DFT results

gas-phase reaction Al(CH3)3 + cyclo[NHSiH2NHSiH2] → Al(NHSiH2NHSiH2CH3)(CH3)2, second reactant: a molecular model of a silazane ring of two Si; surface modeled: silicon nitride | transition-state theory with Eckart tunneling on r²SCAN-D4//ωB97X-D3(BJ) (remark: not checked against measurements; a structure keeps a stray imaginary mode; overstated, as the saddle lies below the reactants) | log10 of the rate constant in cm³ molecule⁻¹ s⁻¹ (100 °C, high-pressure limit): -10.9 | log10 of the rate constant in cm³ molecule⁻¹ s⁻¹ (200 °C, high-pressure limit): -11.8 | log10 of the rate constant in cm³ molecule⁻¹ s⁻¹ (300 °C, high-pressure limit): -12.4 | log10 of the rate constant in cm³ molecule⁻¹ s⁻¹ (400 °C, high-pressure limit): -12.8